Sr2AlMoO6 (101) [I4/mmm] (terminated by half a layer of Al, with SrO3 beneath, from the bulk band edges) was studied in HSE06, where its IP equals 4.60 eV.

Pb3SI3Br (100) [P21/m] (I-terminated, with I and Pb beneath, from the bulk band edges) was studied in HSE06, where its IP equals 6.59 eV.

Cd2OSe (102) [I-42d] (Cd-terminated, with Cd2O2Se2 beneath, from the bulk band edges) was studied in HSE06, where its IP equals 6.15 eV.

ordered Mg0.25Zn0.75O (100) [Pmn21] (Zn2O2-terminated, with MgZnO2 beneath, from the bulk band edges) was studied in HSE06, where its IP equals 7.35 eV.

CdGa4As4Se (01-120) [R3m] (CdGa4As4Se-terminated, with CdGa4As4Se beneath, from the bulk band edges) was studied in HSE06, where its IP equals 5.42 eV.

Within r²SCAN, the (111) surface of YCu2O4 [C2/c] (ending in O over O and YO, from the bulk band edges) is found to have an IP of 5.32 eV.

BaIr2Si9 (010) [C2/c] (terminated by half a layer of Si, with Ba beneath, from the bulk band edges) was studied in HSE06, where its IP equals 4.79 eV.

The (101) surface of Ba8Sb4H2O [I4/mmm] (ending in half a plane of BaO over Ba, from the bulk band edges) was studied in HSE06, where its IP equals 2.57 eV.

Bi2Se3 (101) [P21/m] (Bi2Se3-terminated, with Bi2Se3 beneath, from the bulk band edges) was studied in HSE06, where its IP equals 5.44 eV.

K2Fe(SO4)F3 (110) [Pbcn] (terminated by half a layer of O, with K beneath, from the bulk band edges) was studied in HSE06, where its IP equals 7.32 eV.

ilmenite-type MnSnO3 (01-12) [R-3] (O-terminated, with O and Mn beneath, from the bulk band edges) was studied in HSE06, where its IP equals 6.05 eV.

half-Heusler ScPtSb (311) (terminated by half a layer of Sc, with Sb beneath, from the bulk band edges) was studied in HSE06, where its IP equals 3.55 eV.